{"formula": "monoclinic HfO₂", "case": "C-F pair (C_{O}–Fᵢ)", "xc": "HSE06", "remark": "C_O–F_i can rearrange into a lower defect; shallow levels aren't counted", "minimum stable defect charge q [e]": -3}
{"formula": "Hf1 O4 Zr1", "sg": "Pc, No. 7", "case": "La-W pair (La_{Zr}–W_{Hf}), long-range-ordered alloy", "xc": "HSE06", "remark": "La_Zr–W_Hf(-7) may not be converged; some electrons of La_Zr–W_Hf(-7) may be the host's own; the host may rearrange around La_Zr–W_Hf(-7); shallow levels aren't counted", "minimum stable defect charge q [e]": -7}
{"formula": "alpha-quartz SiO2", "sg": "P3221", "case": "C on Si's site next to Hf on Si's site", "xc": "HSE06", "remark": "C_Si–Hf_Si(-2) can rearrange into a lower defect; C_Si–Hf_Si(-2) has rearranged away from the named sites; the host may rearrange around C_Si–Hf_Si(-2); C_Si–Hf_Si can rearrange into a lower defect; shallow levels aren't counted", "minimum stable defect charge q [e]": -2}